First-principles data

Calculations on GeH4 adsorbed on methyl-terminated amorphous SiO2 with residual OH (2.8 Si-CH3 and 1.4 OH per nm²), a model of SiOCH (1.45 nm² surface unit cell) with transition-state theory on ωB97M-V//r²SCAN+rVV10 (remark: not checked against measurements; one patch of a glass that a learned potential made; the slab may have a lower form) yield a kB T² d ln k_des/dT for molecular desorption at 250 °C of 0.22 eV, a log10 of the molecular desorption rate constant in s⁻¹ at 150 °C of 11.2, a log10 of the molecular desorption rate constant in s⁻¹ at 250 °C of 11.7, a log10 of the molecular desorption rate constant in s⁻¹ at 350 °C of 12.0 and a log10 of the molecular desorption rate constant in s⁻¹ at 450 °C of 12.2. Calculations on MoO2Cl2 adsorbed on a full inhibitor layer of thiophene (bound by thiophene → C4H4S*; 2.6 per nm²), less one molecule per cell, on clean Mo(110) (1.54 nm² surface unit cell) with transition-state theory on rev-vdW-DF2//r²SCAN+rVV10 (remark: not checked against measurements; with estimated vibrations) yield a kB T² d ln k_des/dT for molecular desorption at 400 °C of 4.79 eV, a log10 of the molecular desorption rate constant in s⁻¹ at 250 °C of -28.1, a log10 of the molecular desorption rate constant in s⁻¹ at 400 °C of -17.7 and a log10 of the molecular desorption rate constant in s⁻¹ at 550 °C of -11.2.